First-principles data

crystal & case & method & remark & result \\
\hline
amorphous TiO2 with 4.1 OH per nm², carrying the product of O-H* + MoF6 → O-MoF5* + HF (with that O pulled off the surface in the product's settled form) & H2 adsorbed, 1.46 nm² cell & r²SCAN+rVV10 & one patch of a glass that a learned potential made; the precursor's own reaction is doubtful; the reference surface relaxed to a lower form & minimum interatomic distance between H of the adsorbed molecule and Mo of the substrate surface 3.66 angstrom; total Bader charge of the adsorbed molecule 0.01 e \\
molybdenum (110) surface with an ordered (2×1) oxygen adlayer in three-fold hollows at half-monolayer coverage & H2 adsorbed, 1.12 nm² cell & r²SCAN+rVV10 & - & minimum interatomic distance between H of the adsorbed molecule and Mo of the substrate surface 1.92 angstrom; maximum H-H bond elongation in the molecule upon adsorption 14 %; total Bader charge of the adsorbed molecule -0.11 e \\